crystal & symmetry & system & theory & remark & electron affinity [eV] \\
\hline
RuNiHf$_2$Sb$_2$ (001) surface & I-42d & outermost layer Hf$_2$Sb$_2$, subsurface NiRu, from the bulk band edges & DFT-HSE06 & - & 3.2 \\
MgSiTeO$_6$ (10-10) surface & P-31c & outermost layer SiO$_2$ (out of SiTeO$_2$), subsurface 2 O, Te (out of SiTeO$_2$) and 2 O, from the bulk band edges & DFT-r2SCAN & - & 2.5 \\
CrMnF$_4$ (010) surface & P2$_1$/c & outermost layer F, subsurface F and MnCr, from the bulk band edges & r²SCAN+U & - & 2.9 \\
double perovskite TaAlCa$_2$O$_6$ (10-1) surface & - & outermost layer a half-occupied layer of O, subsurface a half-occupied layer of O, O, Ca$_2$AlTa, O and 2 O, from the bulk band edges & DFT-r2SCAN & - & 2.4 \\
Sr$_2$BN$_2$Cl (101) surface & Pnma & outermost layer Sr, subsurface N, Cl and B, from the bulk band edges & DFT-r2SCAN & - & -0.1 \\
MnF$_5$ (021) surface & P2$_1$ & outermost layer F (out of MnF$_4$), subsurface a half-occupied layer of F, a half-occupied layer of F, Mn (out of MnF), a half-occupied layer of F and F, from the bulk band edges & DFT-HSE06 & The electron affinity lies outside the usual range, so it may be wrong & 9.3 \\
ZrSnGe2O7 & C2 & (100) surface, ending in O over half a plane of O, Ge, half a plane of O and ZrSnO, from the bulk band edges & DFT-HSE06 & - & 2.1 \\
SnHgAg$_2$Te$_3$S (11-1) surface & Cm & outermost layer Te, subsurface Sn, from the bulk band edges & r²SCAN+rVV10 & - & 4.9 \\
SrBeF4 & P21/c & (001) surface, ending in F over F, Sr and BeF, from the bulk band edges & DFT-r2SCAN & - & 0.7 \\
GaAlP2 & I-42d & (001) surface, ending in half a plane of P over GaAl, from the bulk band edges & DFT-HSE06 & - & 3.9 \\
Na3BS3 & C2/c & (001) surface, ending in half a plane of Na over BS3, from the bulk band edges & DFT-HSE06 & - & 0.8 \\
BaPtP$_2$O$_8$ (001) surface & C2/m & outermost layer a half-occupied layer of Ba, subsurface O, from the bulk band edges & DFT-HSE06 & - & 0.8 \\
LaP$_5$ (010) surface & P2$_1$/m & outermost layer 2 P, subsurface P, from the bulk band edges & DFT-r2SCAN & - & 4.6 \\
scheelite-type HfSiO4 & I41/a & (101) surface, ending in O over Si, O, O and HfO, from the bulk band edges & DFT-HSE06 & - & 2.6 \\
In$_3$Hg$_2$Ag$_3$Te$_8$ (001) surface & P-4 & outermost layer a half-occupied layer of Hg, subsurface 2 Te, from the bulk band edges & DFT-HSE06 & - & 4.4 \\
InAlW2O8 & P-3m1 & (0001) surface, ending in half a plane of In over O, from the bulk band edges & DFT-HSE06 & - & 2.0 \\
Sn$_3$Sr$_4$O$_{10}$ (100) surface & I4/mmm & outermost layer Sn3Sr4O10, subsurface Sn3Sr4O10, from the bulk band edges & DFT-r2SCAN & - & 2.3 \\
SrCaO2 & R-3m & (10-14) surface, ending in SrCaO2 over SrCaO2, from the bulk band edges & DFT-HSE06 & - & -0.2 \\
Pt$_3$Sr$_2$O$_8$ (20-25) surface & R-3m & outermost layer Sr, subsurface 4 O, from the bulk band edges & DFT-r2SCAN & - & 3.4 \\
Cu2Ga2SeS3 & C2 & (001) surface, ending in S over Ga, from the bulk band edges & DFT-HSE06 & - & 4.1 \\
Bi6SeO12 & R-3 & (21-34) surface, ending in 2 O over 3 O, from the bulk band edges & DFT-HSE06 & - & 3.1 \\
BaCu2O3 & Cmmm & (001) surface, ending in half a plane of Ba over Cu2O3, from the bulk band edges & DFT-HSE06 & - & -0.2 \\
Ge$_3$Si$_{13}$ (1-23) surface & P1 & outermost layer Ge$_2$Si$_6$, subsurface GeSi$_7$, from the bulk band edges & DFT-HSE06 & - & 4.1 \\
UNa$_4$O$_5$ (100) surface & I4/m & outermost layer Na, subsurface O and Na, from the bulk band edges & DFT-HSE06 & - & 1.1 \\
MgB9N & R-3m & (01-12) surface, ending in 4 B over 2 B, from the bulk band edges & DFT-r2SCAN & - & 4.5 \\
Fe4O(PO4)2 & P21/c & (001) surface, ending in O over half a plane of Fe2O6 and FeP, from the bulk band edges & r²SCAN+U & - & 3.4 \\
Rb$_3$AsO$_4$ (100) surface & Pnma & outermost layer O, subsurface 2 Rb, from the bulk band edges & DFT-HSE06 & - & 1.2 \\
β-BiKSe$_2$ (0001) surface & - & outermost layer a half-occupied layer of K, subsurface Se, from the bulk band edges & DFT-HSE06 & - & 0.7 \\
C$_6$H$_8$ClCuN$_2$ (100) surface & C2/c & outermost layer 2 H, subsurface H, from the bulk band edges & r²SCAN+rVV10 & - & 2.4 \\
CdCuAgSiSe$_4$ (103) surface & I-4 & outermost layer Ag, subsurface Se, from the bulk band edges & DFT-r2SCAN & - & 4.5 \\
Ti3Sn7O20 & Cmmm & (010) surface, ending in 5 O over Ti3Sn7O10, from the bulk band edges & DFT-HSE06 & - & 5.0 \\
Hf$_7$Ca$_2$O$_{16}$ (11-23) surface & R-3 & outermost layer 5 O, subsurface 3 O, from the bulk band edges & DFT-r2SCAN & - & 1.9 \\